Calculated properties

InGaZnO4 in a low-density amorphous state at 4.75 g/cm³, In atom (neighbours O at 2.11, 2.12, 2.14, 2.14 and 2.36 Å; nearest metal Ga at 3.03 Å; 5.39 Å from the defect) at an O vacancy holding one H (charge 0; as H on metal; the missing O was bonded to 1 In, 1 Ga and 1 Zn; nearest metals Zn at 1.7 Å, Ga at 1.9 Å, In at 2.8 Å, Ga at 3.2 Å and Zn at 3.7 Å) | HSE06 on r²SCAN geometries (remark: not checked against measurements; a learned potential made the glass; it may ionize in a larger cell; this method's Ga and In couplings were 30 to 70% too small in two measured radicals; the isotropic part lacks core polarization; this form is never the stable one in HSE06) | isotropic hyperfine constant A_iso of ¹¹⁵In 363 MHz | weakest principal hyperfine coupling to the indium-115 nucleus 356 MHz | ¹¹⁵In HFCC (intermediate-magnitude principal component) 356 MHz | ¹¹⁵In hyperfine coupling tensor principal component (largest in magnitude) 377 MHz